First-principles data

formula	symmetry	system	theory	result
TaGa2Ag	Fmmm	-	LDA	DOS within ~0.4 eV of E_F 0.848 states/eV per atom
ScTaH2	Pmmm	-	PBEsol	DOS within ~0.4 eV of E_F 0.395 states/eV per atom
Ta3Ti2C5	C2/m, No. 12	-	optB88-vdW	DOS within ~0.4 eV of E_F 0.301 states/eV per atom
TiVSiGe	Pm, No. 6	germanium-site zinc, at a (010) biaxial strain of -0.8% (ordered structure's axes), site fraction 1/6	r2SCAN	DOS within ~0.4 eV of E_F 0.612 states/eV per atom
Sn2PbSiGe4	Pm, No. 6	tin-site bismuth (next to 4 Ge), Bi doping level: 25%	r²SCAN+rVV10	DOS within ~0.4 eV of E_F 0.256 states/eV per atom
Ti2WVO8	Cm	-	PBEsol	DOS within ~0.4 eV of E_F 0.400 states/eV per atom; spin polarization near the Fermi level 45.78 %; max. atomic spin moment m_s 1.315 Bohr magnetons
ReSSe	-	isolated sheet	PBE	DOS within ~0.4 eV of E_F 0.740 states/eV per atom
Ta2ZrN3	P-6m2, No. 187	-	PBEsol	DOS within ~0.4 eV of E_F 0.367 states/eV per atom